DFT results

We ran GGA-PBEsol on In substituting for Hg (site 1 of 2) in Hg2Zn3Te5 [Cm] (1 in 6) and found that its calculated widest gap near the Fermi level is 0.250 eV and its calculated gap between filled and empty levels is 0.000 eV.
When S substituting for Se in Pd3Se2 [R3] (1 in 14) is calculated with GGA-PBEsol, the density of states within about 0.4 eV of the Fermi level is 0.373 states/eV per atom.
When Rb$_{2}$TeBr$_{4}$I$_{2}$ [I4/m] is calculated with r²SCAN+rVV10, the volume is 37.0 Å³/atom.
When a V$_\text{Si}^{×}$ center (next to 1 C) in ordered Si$_{3.5}$Ge$_{1.5}$C$_{2}$ [R3] (supercell of 42 atoms) is calculated with r²SCAN, the largest shift of a host atom is 0.339 Å.
We ran GGA-PBEsol on NiCoCr$_{6}$Nb$_{2}$Ta$_{2}$ [P2/m] and found that its density of states within about 0.4 eV of the Fermi level is 1.254 states/eV per atom and its energy of mixing from TaNbCr3Co and TaNbCr3Ni in the P2/m structure is -1.006 meV/atom.
We ran r²SCAN on a neutral Ca vacancy in CaLa2Se4 [P2/m] (28-atom cell, from the pure elements) and found that its defect formation energy is 6.62 eV.
When a (0001) film of InSn3 (about 11 Å thick, with Ga for the outermost In) is calculated with GGA-PBEsol, the work function is 4.20 eV.
We ran r²SCAN on the (10-10) surface of CaAs [P-62m] (11.3 Å film) and found that its calculated band gap is 0.00 eV.
We ran HSEsol on a V$_\text{Nb}^{×}$ center (site 1 of 5) in SnNb$_{14}$Ta [P4/mmm] (supercell of 32 atoms) and found that its density of states within about 0.4 eV of the Fermi level is 0.905 states/eV per atom.
We ran HSE on a Zr$_\text{Ge}^{×}$ center (next to 6 Hf) in ZrHfCGe [P$\bar{6}$m2] (vs. pure elements, 32 atoms/cell) (remark: doubtful: it includes the strain energy of another functional's geometry) and found that its defect formation energy is 2.68 eV.
We ran DD-RSH-CAM on a Sc$_\text{Zr}$ center (next to 6 S) in Zr$_{2}$Hf$_{3}$S$_{6}$Se$_{4}$ [P3m1] (substituted fraction x = 1/6) (remark: doubtful) and found that its calculated widest gap near the Fermi level is 0.852 eV, its net spin moment of the cell is 0.500 μB and its largest spin moment on one atom is 0.068 μB.
When the neutral H interstitial (H_i) in CsRbHgF6 [P3m1, no. 156] (27-atom cell, μ_i = μ_i(pure element)) is calculated with optB86b-vdW (remark: doubtful: it includes the strain energy of another functional's geometry), the defect formation energy is -2.86 eV.
When a B$_\text{C}$ center in V$_{3}$Zr$_{3}$C [Fd$\bar{3}$m] (substituted fraction x = 1/4) is calculated with vdW-DF2 (remark: doubtful: it includes the strain energy of another functional's geometry), the substitution energy is 1.14 eV.
We ran r²SCAN on the (100) surface plane of AlInCu$_{2}$Te$_{4}$ [I$\bar{4}$] (9.1 Å slab) and found that its ionization energy is 4.86 eV.
We ran GGA-PBEsol on a neutral Ti vacancy (11-fold site) in Ti2Fe3As2 [R3m] (28-atom cell) (remark: doubtful: the moment doesn't fit the electron count, so bands are partly filled on this k-mesh) and found that its net spin moment of the cell is 2.799 μB and its largest spin moment on one atom is 0.880 μB.
We ran GGA-PBEsol on the (110) surface plane of CuCo$_{3}$ [P4/mmm] (5.2 Å slab) and found that its density of states within about 0.2 eV of the Fermi level is 1.288 states/eV per atom, its spin polarisation near the Fermi level is -71.89 % and its largest spin moment on one atom is 1.839 μB.
We ran MS-PBEl on a V$_\text{Ir}^{×}$ center in IrLaCaSr$_{2}$ [P4/mmm] (supercell of 30 atoms) and found that its density of states within about 0.4 eV of the Fermi level is 0.913 states/eV per atom.
When Sn$_{2}$SrCs$_{2}$S$_{4}$ [C2/m] is calculated with HSE, the lattice constant a is 18.15 Å, the lattice constant b is 4.158 Å, the lattice constant c is 8.824 Å, the density is 4.041 g/cm³, the mean distance to the nearest neighbour is 2.794 Å and the β of the conventional cell is 117.4 °.
When a Cd$_\text{Cu}$ center in CuCo$_{4}$Zr [F$\bar{4}$3m] (substituted fraction x = 1/4) is calculated with PBEsol+DMFT, the largest lasting moment of a d shell in the paramagnet is 0.574 μB and the largest instantaneous moment of a d shell is 1.527 μB.
When Pt$_{5}$SrSb [P$\bar{1}$] is calculated with HSE, the density of states within about 0.4 eV of the Fermi level is 0.484 states/eV per atom.
We ran vdW-DF2 on the (100) surface of Fe8Pt [I4/mmm] (4.3 Å film) and found that its net moment is 2.45 μB/atom.
We ran MS-B86bl on GaNiZr$_{4}$ [P4/mcc] and found that its volume is 19.4 Å³/atom.
We ran PET-MAD-S 1.6 (machine-learned potential) on a Sc$_\text{V}$ center in B2 RuV (substituted fraction x = 1/16) and found that its substitution energy is -0.86 eV.
We ran HSE on an O$_\text{i}^{×}$ center in NbSc$_{6}$O$_{12}$ [R$\bar{3}$] (vs. pure elements, 38 atoms/cell) (remark: doubtful: it includes the strain energy of another functional's geometry) and found that its defect formation energy is 0.43 eV.
We ran r²SCAN on ZnLi$_{5}$Cu$_{8}$ [C2/m] and found that its energy of formation is -0.02 eV/atom.
We ran GGA-PBEsol on Mg$_{4}$Cu$_{4}$Au [I4/mmm] and found that its volume is 15.2 Å³/atom.
When LaNi2In [R-3m] is calculated with BLYP (remark: doubtful: it includes the strain energy of another functional's geometry), the energy of formation is -0.29 eV/atom.
When MgBa$_{2}$H$_{6}$ [P$\bar{3}$m1] is calculated with r²SCAN, the energy of formation is -0.57 eV/atom.
We ran GGA-PBEsol on VNbB [I4/mmm] and found that its bulk modulus is 250 GPa.
We ran HSE on a V$_\text{Pd}^{×}$ center (site 5 of 5) in In$_{3}$Pd$_{12}$W [P4/mmm] (vs. pure elements, 32 atoms/cell) (remark: doubtful: it includes the strain energy of another functional's geometry) and found that its defect formation energy is 1.37 eV.
We ran HSE on a Cr$_\text{Ti}^{×}$ center in Hf$_{2}$TiCr$_{2}$N$_{5}$ [R$\bar{3}$m] (supercell of 40 atoms) and found that its largest spin moment on one atom is 2.671 μB.
We ran r²SCAN on a Ga$_\text{Al}$ center (5-fold site) in ordered BaIn$_{2.5}$Al$_{1.5}$ [C222] (substituted fraction x = 1/9) and found that its lattice constant a is 6.836 Å, its lattice constant b is 6.848 Å, its lattice constant c is 11.75 Å, its mean distance from the doped site to its 5 nearest neighbours is 2.772 Å and its change in volume per atom is -0.248 %.